Computed values

With OFR2, we obtain for MoRh2 [#63] an average DOS within approximately ±0.4 eV of the Fermi level of 0.796 states/eV per atom.
Calculations on a (100) slab of YIn6 (ca. 10 Å thick, outermost indium exchanged for zinc) with PBEsol yield a work function φ of 3.95 eV.
Calculations on YSi2 [#191] with HSE06 yield an average DOS within approximately ±0.4 eV of the Fermi level of 0.461 states/eV per atom.
With N12, we obtain for HfTi5Nb2N8 [I4/mmm] an average DOS within approximately ±0.4 eV of the Fermi level of 0.476 states/eV per atom.
Calculations on the (101) surface of BaYCo4P4 [#123] (7.0 Å slab) with HISS yield a calculated E_gap of 0.00 eV.
With r2SCAN+SOC, we obtain for the (10-10) surface of AuZn5 [#189] (16.5 Å slab) an average DOS within approximately ±0.2 eV of the Fermi level of 0.188 states/eV per atom.
Calculations on a (110) slab of Mg8La (parent-cubic {100} orientation, with a thickness of about 14 Å) with HSE06 yield a calculated E_gap of 0.00 eV.
With r2SCAN-L, we obtain for the Na_Pb defect (site 2 of 7) in Pb7S3Se3Te [#8] (1 in every 21 substituted) (remark: doubtful: it includes the strain energy of another functional's geometry) a substitutional energy of -0.51 eV.
Calculations on the (100) surface of La2ScTe2S2 [#139] (4.8 Å slab) with LDA yield an average DOS within approximately ±0.2 eV of the Fermi level of 0.676 states/eV per atom.
Calculations on LaSmN2 [#123] with PBEsol yield an atomic volume of 16.9 A^3/atom.
With rSCAN, we obtain for the V_Ge[0] defect (site 2 of 2) in Si3CGe2 [#156] (24-atom host supercell) an average DOS within approximately ±0.4 eV of the Fermi level of 0.237 states/eV per atom.
Calculations on MgLa2Al [#123] with r2SCAN yield an atomic volume of 29.6 A^3/atom.
With rMS-RPBEl, we obtain for the V_Ni[0] defect (site 4 of 4) in RhCoNi4Al6 [#25] (24-atom host supercell) an average DOS within approximately ±0.4 eV of the Fermi level of 0.406 states/eV per atom, a spin polarization around the Fermi energy of 2.07 % and a max. atomic spin moment m_s of 0.901 Bohr magnetons.
With BEEF-vdW, we obtain for In substituting for Al in MnAl [P4/mmm] (1 in 16) an average DOS within approximately ±0.4 eV of the Fermi level of 0.580 states/eV per atom, a spin polarization around the Fermi energy of -41.94 %, a net spin magnetisation per cell of 36.82 Bohr magnetons and a max. atomic spin moment m_s of 2.346 Bohr magnetons.
With r2SCAN+D3(BJ), we obtain for the Se_Cl defect in NaO2Cl [#15] (1 in every 6 substituted) a net spin magnetisation per cell of 1 Bohr magnetons and a max. atomic spin moment m_s of 0.171 Bohr magnetons.
Calculations on Ag4TeO5 [#87] with PBEsol yield an average DOS within approximately ±0.2 eV of the Fermi level of 0.255 states/eV per atom, an arithmetic mean of the Voigt and Reuss shear moduli of 37.87 GPa, an E_VRH of 100.2 GPa, a stiffness matrix element C11 of 126.7 GPa, a stiffness matrix element C12 of 57.18 GPa and a stiffness matrix element C13 of 71.74 GPa.
With r2SCAN+SOC, we obtain for AlB2P2As [#5] an orientationally averaged effective hole mass (harmonic average) of 0.265 m0.
With r2SCAN+D3(BJ), we obtain for a nanosheet of Mg2SeI2 [#166] (1-layer slab) an orientationally averaged effective hole mass (harmonic average) of 0.473 m0.
With HSE06, we obtain for the (100) surface of β-WB (6.3 Å slab) a work function φ of 4.80 eV.
With r2SCAN, we obtain for NaAgBi2W4O16 [#8] an atomic volume of 13.4 A^3/atom.
With r2SCAN+rVV10, we obtain for Mn2GeO4 [Pbam] (remark: not the ground state) a max. atomic spin moment m_s of 4.339 Bohr magnetons.
Calculations on IrAg2CuAl4 [P3m1] with PBEsol (remark: without LO-TO splitting) yield a highest phonon wavenumber at q = 0 (without LO–TO splitting) of 378 cm^-1.
Calculations on a neutral Ta vacancy (site 2 of 2) in TaNbN2 [P-62m] (36-atom cell) with PBEsol yield an average DOS within approximately ±0.4 eV of the Fermi level of 0.218 states/eV per atom.
Calculations on the Pd_Ti[0] defect (site 2 of 4) in Ti8PdNi3 [#123] (48-atom host supercell) with PBEsol yield an average DOS within approximately ±0.4 eV of the Fermi level of 0.941 states/eV per atom, a spin polarization around the Fermi energy of -0.06 %, a net spin magnetisation per cell of 1.51 Bohr magnetons and a max. atomic spin moment m_s of 0.182 Bohr magnetons.